Calculated properties

Compound	Space group	Method	Polycrystalline longitudinal sound velocity [km/s]	Polycrystalline transverse sound velocity [km/s]	θD from the mean sound velocity [K]
Ni5Pd2Co2	C2/m	r2SCAN	5.659	2.883	424.4
Tl4SrBaS4	P2/m	rVV10	2.862	1.607	169.6
Zn4Be2TeSe5	Cm	PBEsol	4.559	2.481	296.6
calcium nitride fluoride	Fd-3m	PET-MAD-S 1.6 (machine-learned potential)	6.830	4.122	545.4
Zr2HfBa3P6	C2/m	PBEsol	4.946	2.830	325.8
Zn4P2BrCl	I-4	PBEsol	4.216	2.107	250.7
Ir6Sc2B	Fm-3m	PET-OMat-S (machine-learned potential)	5.121	2.857	387.8
Ni2Ti3HfSi4	Amm2	PBEsol	6.929	4.042	553.7
Ga3SiCPN2	Pm	PET-OMat-S (machine-learned potential)	7.205	4.228	589.1
GaAl3In6P10	C2	GFN1-xTB (tight binding)	5.285	2.727	313.4
Cd3ZnCa3	Imm2	PBEsol	3.490	1.887	211.7
PdSbF6	Fm-3m	PET-MAD-S 1.6 (machine-learned potential)	3.818	1.202	153.6
MoLaO4	C2/c	PBEsol	5.903	3.028	425.7
Ta3HfSb4	R3	PBEsol	4.404	2.374	291.1
VTiHf4N4	Cm	PBEsol	5.903	3.403	484.0
BeZn2Te2Se	Cm	PBEsol	4.195	2.308	265.1
Rb2KNaPb4Sb4	Cm	r2SCAN	2.506	1.421	139.5
WMoTa2Si2C6	Cm	PBEsol	6.091	2.963	430.3
SnNi2Pd2Ge	P-1	PBEsol	4.532	1.784	247.0
NbCrCN	R3m	PBEsol	8.052	4.500	698.9
Be3ZnTeS3	R3m	optPBE-vdW	6.078	3.553	447.2
half-Heusler NiTiGe	F-43m	SevenNet-0 (machine-learned potential)	5.373	2.267	307.6
Pt5Ni	Pm	PBEsol	4.228	1.801	248.6
Ba4Sc2TaSnO12	I4/mmm	PBEsol	6.229	3.570	490.6
Cs2ZnSnTe3Se	Cm	PBEsol	2.401	1.328	134.1
ordered Ta0.5Nb0.5W	Fm-3m	PET-OMAD-S (machine-learned potential)	4.347	1.929	254.4
Zn40Fe4TiZr	F-43m	PBEsol	5.111	2.901	400.7
BaIrAl2In2	Pmc21	PBEsol	3.866	2.230	259.7
Al2Ga2AsSb3	Cm	PBEsol	4.547	2.585	284.2
Bi3Sc6TeS2	C2/m	PBEsol	4.435	2.482	291.3
ScPdNi4	F-43m	PET-OMat-S (machine-learned potential)	5.622	3.050	431.6
ZnPtHfMg	F-43m	PET-OMAD-S (machine-learned potential)	4.114	2.049	268.3